Simulation summary

formula	symmetry	method	valence band complexity factor Nv*K* from HSE06	HSE06 hole effective mass along the lightest direction [mₑ]	largest eigenvalue of the HSE06 hole effective mass tensor [mₑ]	min[E_VB1(k) − E_VB2(k)] for the top two valence bands near the VBM (HSE06) [eV]	assured hole complexity factor calculated with the HSE06 hybrid functional	assured hole DOS mass mdh calculated with the HSE06 hybrid functional [mₑ]
GaAlAsP	R3m, no. 160	HSE06	1.1	0.41	1.01	0.05	1.1	0.56
half-Heusler ScPtSb	-	HSE06	2.2	0.31	0.31	0.00	2.2	0.52